First-principles data

According to r2SCAN+rVV10 with HSE06 band edges, La at the Sr position in F10SrTe2 (C2/c) has a ZPL for capture of a valence-band hole (initial charge state -1) of 4.35 eV, a structural relaxation energy after a defect of charge -1 captures a hole of 1.33 eV, a mean energy of the phonons coupled to hole capture by a centre of charge -1 of 42 meV, a Huang–Rhys factor (lower bound) for hole capture in the -1 charge state of 31.6, a classical hole capture barrier (q = -1) of 1.71 eV and a luminescence peak if a centre of charge -1 captures a hole radiatively of 3.02 eV.
At the r2SCAN with HSE06 band edges level, N on Sb's site in wurtzite-derived Mg2SbN3 (Cmc21) shows a zero-phonon line for electron capture in charge state +1 of 1.63 eV, a Franck–Condon shift for electron capture at charge +1 of 0.70 eV, a mean phonon energy ħω for electron capture at q = +1 of 78 meV, a Huang–Rhys factor S (lower bound, electron capture, q = +1) of 9.0, a classical electron capture barrier ΔEb (initial charge +1) of 0.31 eV and a PL peak position for radiative electron capture by the +1 charge state of 0.93 eV.
According to r2SCAN+rVV10 with HSE06 band edges, Li at the Hg position in HgMg3Te4 (P-43m) (remark: further charges may be stable) has a zero-phonon line for electron capture in charge state 0 of 1.64 eV, a Franck–Condon shift for electron capture at charge 0 of 0.51 eV, a mean phonon energy ħω for electron capture at q = 0 of 22 meV, a Huang–Rhys factor S (lower bound, electron capture, q = 0) of 22.9, a classical electron capture barrier ΔEb (initial charge 0) of 0.63 eV and a PL peak position for radiative electron capture by the 0 charge state of 1.13 eV.
According to r2SCAN with HSE06 band edges, F at the Te position in CoGeTe (Pbca) has a zero-phonon line for electron capture in charge state +1 of 0.58 eV, a Franck–Condon shift for electron capture at charge +1 of 0.08 eV, a PL peak position for radiative electron capture by the +1 charge state of 0.50 eV and an emission FWHM at room temperature for electron capture in charge state +1 of 0.15 eV.
According to r2SCAN with HSE06 band edges, O at the P position in Ca4GeP4 (P42/nmc) has a ZPL for capture of a valence-band hole (initial charge state 0) of 0.59 eV and a structural relaxation energy after a defect of charge 0 captures a hole of 0.42 eV.
At the r2SCAN+rVV10 with HSE06 band edges level, a Se-site vacancy in As3Ga5Se3 (Pmm2) (1b (0, 0.5, 0.76)) shows a ZPL for capture of a valence-band hole (initial charge state -1) of 1.12 eV, a structural relaxation energy after a defect of charge -1 captures a hole of 0.18 eV, a mean energy of the phonons coupled to hole capture by a centre of charge -1 of 23 meV, a Huang–Rhys factor (lower bound) for hole capture in the -1 charge state of 7.9, a classical hole capture barrier (q = -1) of 1.19 eV and a luminescence peak if a centre of charge -1 captures a hole radiatively of 0.94 eV.
According to r2SCAN with HSE06 band edges, interstitial O in GeTa2O6 (Cc) has a zero-phonon line for electron capture in charge state +2 of 2.03 eV and a Franck–Condon shift for electron capture at charge +2 of 1.55 eV.
At the r2SCAN with HSE06 band edges level, an O interstitial in O6PbTi2 (C2/m) shows a ZPL for capture of a valence-band hole (initial charge state +2) of 1.17 eV, a structural relaxation energy after a defect of charge +2 captures a hole of 0.81 eV, a mean energy of the phonons coupled to hole capture by a centre of charge +2 of 48 meV, a Huang–Rhys factor (lower bound) for hole capture in the +2 charge state of 16.7 and a classical hole capture barrier (q = +2) of 0.04 eV.
According to r2SCAN+rVV10 with HSE06 band edges, Te on Hg's site in HgZn2Te3 (Cc) has a zero-phonon line for electron capture in charge state +1 of 1.04 eV, a Franck–Condon shift for electron capture at charge +1 of 0.34 eV, a mean phonon energy ħω for electron capture at q = +1 of 15 meV, a Huang–Rhys factor S (lower bound, electron capture, q = +1) of 23.0, a classical electron capture barrier ΔEb (initial charge +1) of 0.35 eV and a PL peak position for radiative electron capture by the +1 charge state of 0.70 eV.
At the r2SCAN with HSE06 band edges level, a Zr-site vacancy in N2O3Zr3 (Cmcm) (4c lattice site at (0, 0.19, 0.25) in reduced coordinates) shows a zero-phonon line for electron capture in charge state +1 of 2.16 eV, a Franck–Condon shift for electron capture at charge +1 of 1.09 eV, a mean phonon energy ħω for electron capture at q = +1 of 74 meV, a Huang–Rhys factor S (lower bound, electron capture, q = +1) of 14.8, a classical electron capture barrier ΔEb (initial charge +1) of 0.26 eV and a PL peak position for radiative electron capture by the +1 charge state of 1.07 eV.
According to r2SCAN with HSE06 band edges, Mg at the Sc position in InO3Sc (R-3) has a zero-phonon line for electron capture in charge state 0 of 3.86 eV, a Franck–Condon shift for electron capture at charge 0 of 1.07 eV, a mean phonon energy ħω for electron capture at q = 0 of 50 meV, a Huang–Rhys factor S (lower bound, electron capture, q = 0) of 21.3, a classical electron capture barrier ΔEb (initial charge 0) of 1.83 eV and a PL peak position for radiative electron capture by the 0 charge state of 2.79 eV.
At the r2SCAN with HSE06 band edges level, Eu on Sr's site in Sr4Ta2O9 (P63/m) (site 2b at 0 0 0) shows a ZPL for capture of a valence-band hole (initial charge state 0) of 3.42 eV, a structural relaxation energy after a defect of charge 0 captures a hole of 0.66 eV, a mean energy of the phonons coupled to hole capture by a centre of charge 0 of 74 meV, a classical hole capture barrier (q = 0) of 2.89 eV, a luminescence peak if a centre of charge 0 captures a hole radiatively of 2.76 eV and a PL FWHM (300 K, hole capture, initial charge 0) of 0.55 eV.